PET-OMat-S (machine-learned potential) predicts that the (010) surface of Ir2MnTe6 (space group C2/m) (5.9 Å film) has a specific surface energy of 0.78 J m-2. PBEsol predicts that a (010) slab of CsVCl6 (cesium vanadium chloride) (space group C2/m) (6.9 Å film) has a specific surface energy of 0.04 J m-2. HSE06 predicts that the (010) surface of ZrNiGe (space group Pnma) (3.9 Å film) (remark: doubtful: it includes the strain energy of another functional's geometry) has a specific surface energy of 2.00 J m-2. EAM (force field) gives a (010) slab of CoCu5Al4 intermetallic (space group C2/m) (7.9 Å film) a specific surface energy of 1.23 J m-2.